[r²SCAN] hexagonal LaZrGe₃ (space group P6₃/mmc): imaginary part of the dielectric constant due to interband transitions at 3 eV = 19, imaginary part of the dielectric constant due to interband transitions at 5 eV = 9.4
[r²SCAN] orthorhombic TaCuZnGa (space group Pmmm): imaginary part of the dielectric constant due to interband transitions at 3 eV = 16, imaginary part of the dielectric constant due to interband transitions at 5 eV = 12
[r²SCAN] tetragonal PtIn₄ (space group P4/mmm): imaginary part of the dielectric constant due to interband transitions at 0.5 eV = 54, imaginary part of the dielectric constant due to interband transitions at 0.75 eV = 31, imaginary part of the dielectric constant due to interband transitions at 1 eV = 27, imaginary part of the dielectric constant due to interband transitions at 1.25 eV = 22, imaginary part of the dielectric constant due to interband transitions at 1.5 eV = 19, imaginary part of the dielectric constant due to interband transitions at 2 eV = 18
[r²SCAN] tetragonal YIr₂CuB (space group P4/mmm): imaginary part of the dielectric constant due to interband transitions at 0.5 eV = 11, imaginary part of the dielectric constant due to interband transitions at 0.75 eV = 8.4, imaginary part of the dielectric constant due to interband transitions at 1 eV = 7.0, imaginary part of the dielectric constant due to interband transitions at 1.25 eV = 12, imaginary part of the dielectric constant due to interband transitions at 1.5 eV = 21, imaginary part of the dielectric constant due to interband transitions at 2 eV = 20
[r²SCAN] orthorhombic YbPdAl₂ (space group Cmcm): imaginary part of the dielectric constant due to interband transitions at 0.5 eV = 103, imaginary part of the dielectric constant due to interband transitions at 0.75 eV = 51, imaginary part of the dielectric constant due to interband transitions at 1 eV = 29, imaginary part of the dielectric constant due to interband transitions at 1.25 eV = 29, imaginary part of the dielectric constant due to interband transitions at 1.5 eV = 20, imaginary part of the dielectric constant due to interband transitions at 2 eV = 14
[r²SCAN] cubic Hf₃NbO (space group Pm-3m): imaginary part of the dielectric constant due to interband transitions at 3 eV = 13, imaginary part of the dielectric constant due to interband transitions at 5 eV = 6.6
[r²SCAN] tetragonal SrIr₄Si₃ (space group P4/mmm): imaginary part of the dielectric constant due to interband transitions at 3 eV = 11, imaginary part of the dielectric constant due to interband transitions at 5 eV = 7.8
[r2SCAN+rVV10] Sn6SbAs2Te3 (space group C2/m): imaginary part of the dielectric constant due to interband transitions at 0.5 eV = 54, imaginary part of the dielectric constant due to interband transitions at 0.75 eV = 12, imaginary part of the dielectric constant due to interband transitions at 1 eV = 9.8, imaginary part of the dielectric constant due to interband transitions at 1.25 eV = 32, imaginary part of the dielectric constant due to interband transitions at 1.5 eV = 68, imaginary part of the dielectric constant due to interband transitions at 2 eV = 33
[r²SCAN] tetragonal SrCu₄P₂ (space group P4₂/mnm): imaginary part of the dielectric constant due to interband transitions at 0.5 eV = 9.8, imaginary part of the dielectric constant due to interband transitions at 0.75 eV = 10, imaginary part of the dielectric constant due to interband transitions at 1 eV = 21, imaginary part of the dielectric constant due to interband transitions at 1.25 eV = 17, imaginary part of the dielectric constant due to interband transitions at 1.5 eV = 13, imaginary part of the dielectric constant due to interband transitions at 2 eV = 18
[r²SCAN] cubic V₃AuN (space group Pm-3m): imaginary part of the dielectric constant due to interband transitions at 3 eV = 16, imaginary part of the dielectric constant due to interband transitions at 5 eV = 6.3
[r²SCAN] hexagonal La₂Au₃Al₆ (space group P-62m): imaginary part of the dielectric constant due to interband transitions at 0.5 eV = 69, imaginary part of the dielectric constant due to interband transitions at 0.75 eV = 42, imaginary part of the dielectric constant due to interband transitions at 1 eV = 31, imaginary part of the dielectric constant due to interband transitions at 1.25 eV = 24, imaginary part of the dielectric constant due to interband transitions at 1.5 eV = 21, imaginary part of the dielectric constant due to interband transitions at 2 eV = 17
[r²SCAN] orthorhombic CaCu₄Ga (space group Cmmm): imaginary part of the dielectric constant due to interband transitions at 3 eV = 6.1, imaginary part of the dielectric constant due to interband transitions at 5 eV = 5.4
[r²SCAN] trigonal Ba₃Au₂ (space group P-3m1): imaginary part of the dielectric constant due to interband transitions at 0.5 eV = 38, imaginary part of the dielectric constant due to interband transitions at 0.75 eV = 38, imaginary part of the dielectric constant due to interband transitions at 1 eV = 27, imaginary part of the dielectric constant due to interband transitions at 1.25 eV = 18, imaginary part of the dielectric constant due to interband transitions at 1.5 eV = 13, imaginary part of the dielectric constant due to interband transitions at 2 eV = 6.4
[r²SCAN] monoclinic Sr₃Pt₂Sn₄ (space group C2/m): imaginary part of the dielectric constant due to interband transitions at 0.5 eV = 21, imaginary part of the dielectric constant due to interband transitions at 0.75 eV = 21, imaginary part of the dielectric constant due to interband transitions at 1 eV = 19, imaginary part of the dielectric constant due to interband transitions at 1.25 eV = 16, imaginary part of the dielectric constant due to interband transitions at 1.5 eV = 23, imaginary part of the dielectric constant due to interband transitions at 2 eV = 25
[r2SCAN+rVV10] rhombohedral TaSb₃S₈ (space group R-3m): imaginary part of the dielectric constant due to interband transitions at 0.5 eV = 29, imaginary part of the dielectric constant due to interband transitions at 0.75 eV = 6.6, imaginary part of the dielectric constant due to interband transitions at 1 eV = 8.9, imaginary part of the dielectric constant due to interband transitions at 1.25 eV = 1.1, imaginary part of the dielectric constant due to interband transitions at 1.5 eV = 2.5, imaginary part of the dielectric constant due to interband transitions at 2 eV = 3.7
[r²SCAN] tetragonal Sc₅Mg₄Ti (space group P4/mmm): imaginary part of the dielectric constant due to interband transitions at 3 eV = 9.7, imaginary part of the dielectric constant due to interband transitions at 5 eV = 6.1